Formula, System, Theory, Remark, Result
an isolated pair of neutral He and Rh atoms, "lowest electronic state found, head-on collision, by centre-of-mass energy", scalar-relativistic CCSD(T), not checked against measurements, distance of closest approach at 3000 eV 0.1519 angstrom
two-atom system of uncharged Na and Sb in free space, "lowest-energy state found, zero impact parameter, as a function of c.m. collision energy", scalar-relativistic ωB97M-V, not checked against measurements, distance of closest approach at 1000 eV 0.513 angstrom; distance of closest approach at 3000 eV 0.3434 angstrom
two-atom system of uncharged V and Rb in free space, "lowest-energy state found, zero impact parameter, as a function of c.m. collision energy", scalar-relativistic ωB97M-V, not checked against measurements, distance of closest approach at 1 eV 2.213 angstrom; distance of closest approach at 3 eV 1.931 angstrom; distance of closest approach at 10 eV 1.631 angstrom; distance of closest approach at 30 eV 1.354 angstrom; distance of closest approach at 100 eV 1.058 angstrom; distance of closest approach at 300 eV 0.811 angstrom
two-atom system of uncharged Al and Ca in free space, "lowest-energy state found, zero impact parameter, as a function of c.m. collision energy", scalar-relativistic ωB97M-V, not checked against measurements, distance of closest approach at 1000 eV 0.4257 angstrom; distance of closest approach at 3000 eV 0.2642 angstrom
an isolated pair of neutral P and Ag atoms, "lowest electronic state found, head-on collision, by centre-of-mass energy", scalar-relativistic CCSD(T), not checked against measurements, distance of closest approach at 1 eV 1.804 angstrom; distance of closest approach at 3 eV 1.693 angstrom; distance of closest approach at 10 eV 1.497 angstrom; distance of closest approach at 30 eV 1.266 angstrom; distance of closest approach at 100 eV 1.009 angstrom; distance of closest approach at 300 eV 0.789 angstrom
two-atom system of uncharged He and Ca in free space, "lowest-energy state found, zero impact parameter, as a function of c.m. collision energy", scalar-relativistic LDA, not checked against measurements, distance of closest approach at 1000 eV 0.2019 angstrom; distance of closest approach at 3000 eV 0.1026 angstrom
two-atom system of uncharged Rh and Hf in free space, "lowest-energy state found, zero impact parameter, as a function of c.m. collision energy", scalar-relativistic Hartree-Fock, "not checked against measurements; lacks spin-orbit coupling, which matters here", distance of closest approach at 1 eV 1.987 angstrom; distance of closest approach at 3 eV 1.785 angstrom; distance of closest approach at 10 eV 1.590 angstrom; distance of closest approach at 30 eV 1.392 angstrom; distance of closest approach at 100 eV 1.155 angstrom
two-atom system of uncharged Ga and Y in free space, "lowest-energy state found, zero impact parameter, as a function of c.m. collision energy", scalar-relativistic PBE0, not checked against measurements, distance of closest approach at 1 eV 2.082 angstrom; distance of closest approach at 3 eV 1.921 angstrom; distance of closest approach at 10 eV 1.650 angstrom; distance of closest approach at 30 eV 1.375 angstrom; distance of closest approach at 100 eV 1.080 angstrom; distance of closest approach at 300 eV 0.829 angstrom